When SrCuSi₂ (Pnma, #62) is calculated with r²SCAN, the product of resistivity and electron mean free path along the least favourable axis is 50.9 ×10⁻¹⁶ Ω m². When SrCa2MgRh (P4/mmm) is calculated with r²SCAN, the average Bader charge of Sr is 0.99 e, the average Bader charge of Ca is 1.12 e, the average Bader charge of Mg is 0.83 e and the average Bader charge of Rh is -3.82 e.